DFT results

r2SCAN with semicore states gives an O atom (bonded to 2 In and 2 Zn at 1.94 to 2.20 Å) in amorphous In-Ga-Zn oxide (In:Ga:Zn = 1:1:4) (defect-free, quenched sample 5) (remark: such values missed their lab check; a learned potential made the glass) a nuclear quadrupole coupling constant C_Q of ¹⁷O of 3.37 MHz.

PBEsol on HSE06 geometries gives Si on Ga's site next to a vacancy of P in zinc-blende GaP (F-43m) (charge +1, spin 1/2, about Cs symmetry, nucleus: P with 1 Si at 2.29 Å and 3 Ga at 2.39 Å, 2.29 Å from the atom with the most spin) (remark: this charge is never the stable one; the isotropic part lacks core polarization; in a test radical the isotropic part was over 25% off the all-electron value) an isotropic ³¹P hyperfine coupling constant of 58.9 MHz and a ³¹P anisotropic hyperfine coupling constant b (A∥ = a + 2b) of 12.7 MHz.

harmonic transition-state theory on r2SCAN+rVV10//rev-vdW-DF2 gives the reaction N(CH3)2* → CH3NCH2* + H* on Si-terminated NbSi2(10-12) precovered with 5.9 N per nm² (1.53 nm² cell) (remark: the same calculation in rev-vdW-DF2 missed its lab check on clean surfaces' barriers; the surface itself rearranges; the layer has a lower arrangement that the search missed; the barrier may be too low, as DFT didn't follow the whole path) a log10(k1/s⁻¹), forward step, T = 200 °C of -0.6, a log10(k1/s⁻¹), forward step, T = 300 °C of 1.9 and a log10(k1/s⁻¹), forward step, T = 400 °C of 3.6.

rev-vdW-DF2 predicts that the sublimation 1/2 Sr2(C9H19N4)4(s) → SrC18H38N8(g) (C9H19N4 has SMILES CC(=CC(C)=NN(C)C)[N-]N(C)C) (molecular solid crystallizing in P21/c, primitive cell containing 2 formula units) (remark: this method missed its lab check on differences between like compounds; this functional's sublimation energies depend on the pseudopotentials) has a sublimation energy excluding zero-point and thermal contributions of 162.9 kJ mol⁻¹ and an estimated sublimation enthalpy ΔH_sub at 298 K (static ΔE_sub − 2RT) of 157.9 kJ mol⁻¹.

PBEsol ΔSCF on r2SCAN+rVV10 geometries gives a Cl atom (bonded to Zn of the surface) of reacted SiH2Cl2 (split into ClH2Si (on O) and Cl (on Zn)) on hydroxylated wurtzite ZnO(0001), with 5.6 bridging OH per nm² (coverage 0.92 per nm²) (remark: not checked against measurements; the slab has an unscreened polarization field; other products may be lower) a chemical shift ΔEb of the chlorine 2p3/2 binding energy relative to chlorine bonded to silicon in SiH2Cl2 vapour of -4.87 eV.

PBE0-D3(BJ)//ωB97X-D3(BJ) gives the gas-phase ion-pair formation e⁻ + Co(C2Me2)(CO)2(NO) → Co(C2Me2)(CO)(NO)⁻ + CO⁺ + e⁻ (C2Me2: 2-butyne) (remark: not checked against measurements; the double hybrid and the other functionals disagree) a thermochemical onset at 0 K of 14.00 eV.

r2SCAN on HSE06 geometries gives the complex formed by In substituting for Sn and Al substituting for Sn in cassiterite (SnO2) (charge -1, spin 1/2, about Cs symmetry, nucleus: In with 6 O at 2.11 to 2.31 Å, part of the defect, 2.31 Å from the atom with the most spin) (remark: the isotropic part lacks core polarization) an A_iso(¹¹⁵In) of -54.6 MHz and an axial component of the ¹¹⁵In hyperfine tensor, (A∥ − a_iso)/2 of -2.14 MHz.

DD-r2SCAN + one-dimensional multiphonon theory with HSE06 coupling gives Co on Ti's site in rutile TiO2 (P42/mnm) (net spin 2 μB at charge +1 and 1 μB at charge 0) (remark: one charge is never the lowest (negative U); the same atoms are lower as another defect; depends on the cell's size; the host also self-traps holes; from an extrapolated curve; such values missed their lab check badly, and real capture can be far faster) a direct NMP hole capture cross section, 300 K, charge state 0 of 3.5e-15 cm².

optB88-vdW//rev-vdW-DF2 predicts that the elementary step RhCl(CO)2* → Rh(CO)2* + Cl* on RhAl(110) (Al/Rh termination, H precoverage 11.9 nm⁻²) (cell cross-section 1.01 nm^2) (remark: the same calculation in rev-vdW-DF2 missed its lab check on clean surfaces' barriers; the barrier may be too high, as the path starts above the reactants' lowest state; the saddle has no imaginary mode on a rigid slab; the clean surface's value is doubtful) has a transition-state energy relative to that on the clean surface, both referenced to the gas phase of 0.79 eV.

r2SCAN meta-GGA gives the complex formed by Ca substituting for Al and C substituting for N in wurtzite AlN (P63mc, No. 186) (charge +4, C1 symmetry, atom: the defect's C, with 1 N and 2 Al as neighbours) an on-site force constant along the stiffest axis (all other atoms fixed) of 121.0 eV/Å², a second-largest eigenvalue of the single-atom Hessian (all other atoms frozen) of 4.68 eV/Å² and an on-site IFC (softest axis, other atoms fixed) of 4.30 eV/Å².

PBEsol ΔSCF on r2SCAN+rVV10 geometries predicts that a C atom (in C6H18HfN3; bonded to 3 H and N; one of 6 alike) of the adsorbed product of the step Hf(NMe2)4 → Hf(NMe2)3* + NMe2* on bare InAs(110) (coverage 0.64 per nm²) (remark: not checked against measurements; the product may have lower forms) has a C 1s binding-energy shift relative to gas-phase Hf(NMe2)4 (C bonded to 3 H and N), averaged over 8 atoms of this kind of -0.57 eV.

LC-ωPBE-D3(BJ)/SMD//B3LYP-D4 predicts that the aqueous oxidation of the Si-Si bond of SiH(SiH3)F-SiH3 (a cluster model of silicon) by H2O2 with HF (3 further explicit waters, etchant at 1 mol/L, its parts already together, multistep oxidation) (remark: this method missed its lab check; a structure keeps a stray imaginary mode) has a relative Gibbs energy of the pre-reactive complex (25 °C, separated reactants as zero) of 19.1 kJ mol⁻¹.

rev-vdW-DF2 predicts that Ti(C6H6)2 adsorbed on the Cl-precovered Si-terminated C54-TiSi2(111) surface (8.8 Cl/nm²) (cell cross-section 1.82 nm^2) (remark: this method missed its lab check on clean surfaces; the surface itself rearranges; an adsorbed state may be short-lived; the layer has a lower arrangement that the search missed; may include a further rebuilding of the surface; it binds differently on the clean surface) has a shift in adsorption energy vs. the clean surface (positive if weaker) of -0.27 eV.

RPBE predicts that C2H6/θ-TaN(0001), bare Ta termination (coverage 1.12 × 10¹⁴ cm⁻², molecular state) (remark: the same calculation in r2SCAN+rVV10 missed its lab check; the surface is metastable, as it has a lower form) has an adsorption energy E_ads (negative = exothermic) of -0.01 eV.

r2SCAN ΔSCF predicts that an O atom (neighbours Ga at 1.80 Å (which has 4 O), Zn at 1.98 Å (4 O), In at 2.09 Å (5 O); 2.94 Å from the defect) at interstitial H (charge -1; as H on metal; nearest metals In at 2.0 Å, In at 2.0 Å, Ga at 2.6 Å, Zn at 3.2 Å and In at 3.3 Å) in amorphous In-Ga-Zn-O (In:Ga:Zn = 2:3:1) (remark: not checked against measurements; a learned potential made the glass; usually not the lowest form at this charge; without the cell's charged background, about 0.2 eV higher per unit of positive charge) has an O 1s chemical shift in binding energy, referenced to the average of all O sites in the defect-free film of -0.30 eV.

HSE06 hybrid DFT gives the complex formed by N substituting for O and Ga substituting for Zr in m-ZrO2 (charge +1, spin 1/2, on the O site with 3 Zr at a mean 2.09 Å, about C1 symmetry, nucleus: O with 1 N at 1.38 Å and 3 Zr at 2.18 to 2.38 Å, 1.38 Å from the atom with the most spin) (remark: this charge is never the stable one) an isotropic ¹⁷O HFCC of -14.7 MHz, a ¹⁷O dipolar hyperfine coupling T (A∥ = a_iso + 2T) of -27.2 MHz, an e²qQ/h for ¹⁷O of -10.8 MHz, a quadrupolar asymmetry parameter ηQ of 0.45, a site spin magnetisation (Voronoi-cell integration) of 0.145 electrons and a l = 0 projected spin population in the atom's PAW sphere of 0.002 electrons.

TASK on r2SCAN+rVV10 geometries predicts that a (001)-oriented ferroelectric PbZr0.5Ti0.5O3 film (P4mm) sandwiched between short-circuited rhodium-terminated RhAl(001) electrodes (16 cation planes thick, ending in (Zr,Ti)O2 below and PbO above, ordered alloy, CsCl-type RhAl strained to fit the film, abrupt single-domain model, polarized away from the top interface) (remark: not checked against measurements; the electrode is strained by up to 5.2%; a band edge is near the Fermi level in r2SCAN+rVV10, so carriers may spill into the film) has an Ez in the film (+z along the out-of-plane polarization) of -5.5 MV/cm.

r2SCAN ΔSCF on r2SCAN+rVV10 geometries gives a surface O atom (bonded to H and Si, and to Ti of the adsorbate; level with the adsorbate-free surface's top heavy atom) beside intact adsorbed Ti(OMe)4 on (2×1)-reconstructed Si(100) surface with one Si–OH and one Si–H per dimer, all Si–OH on the same side of the row (surface coverage 0.85 nm⁻²) (remark: its lab check passed, but had no case like this; the surface is metastable, as it has a lower form; at best metastable, as a reacted form is lower) an O 1s BE (vs. E_vac of the adsorbate-free surface, one-point calibration to experiment) of 536.91 eV.

r2SCAN+rVV10 gives AlN (wurtzite, overall cation-site occupancy: Mg 25%, Zr 25%, dopants only in every other basal plane) (Al24Mg12Zr12N48 cell at its equilibrium lattice parameters) a mean net Bader charge of Mg of 1.69 e, a mean net Bader charge of Al of 2.48 e, a mean net Bader charge of Zr of 2.26 e and a mean net Bader charge of N of -2.23 e.

r2SCAN meta-GGA predicts that Mn diffusion along the coincidence interface of Cu(111) with bcc Ta(110) (coincidence lattice with 14:10 surface cells, θ = 10.2°, ε(Ta) = 3.1%, -2.7%) (remark: this method missed its lab check; an idealized interface) has a manganese interstitial or interstitialcy migration barrier in the [-101] direction of 1.59 eV and a manganese interstitial or interstitialcy migration barrier in the [1-21] direction of 1.59 eV.

r2SCAN+rVV10 gives the band of the Si-N stretch of NH2 bonded to Hf and Si (the higher in wavenumber of 2 such; one mode per cell) at the reacting site before the step N-HfCl2(NH2)* + NH3 → N-HfCl(NH2)2* + HCl (earlier: HfCl4 binds at N-H and loses Cl as HCl, then NH3 replaces the grafted group's Cl with NH2, releasing HCl) on (0001) surface of β-Si3N4 bearing 6.0 NH2 and 6.0 NH per square nanometer (supercell cross-section 1.5 nm²) an avg. bond length (stretching bonds) of 1.736 Å, a Cartesian harmonic force constant k coupling the two atoms along their bond of 19.4 eV/Å² and an assigned motion's contribution to the vibrational band of 71 %.

r2SCAN meta-GGA gives interstitial H near the interface of SiO2 on relaxed Si0.75Ge0.25(001) (distance to interface 2 = 5.8 Å, in a-SiO2, CN(O) = 1 at q = +1, CN(Si) = 1 at q = -1) (remark: one site in one model; its depth differs with its charge; the same calculation in HSE06 missed its lab check) an Et − Ev (+1/-1), Si0.75Ge0.25 of 0.19 eV.

r2SCAN meta-GGA gives the complex formed by a N-site vacancy and C substituting for B in hexagonal BN (at the measured lattice, charge +1, Cs symmetry, atom: the defect's C, with 2 N as neighbours) an Einstein wavenumber ν̃_E in the stiffest direction with the remaining atoms held fixed of 1194 cm^-1, a single-atom vibrational frequency along the axis of intermediate stiffness with all other atoms frozen of 857 cm^-1 and a lowest vibrational wavenumber from the single-atom partial Hessian (all other atoms frozen) of 328 cm^-1.

r2SCAN on r2SCAN+rVV10 geometries predicts that reacted GeH4 (split into GeH3 (on O) and H (on Ga)) on β-Ga2O3 (010) surface without adsorbates (surface coverage 0.73 nm⁻²) (remark: the surface is metastable, as it has a lower form; other products may be lower) has a vacuum level with the adsorbate relative to that of the adsorbate-free surface of -0.36 eV.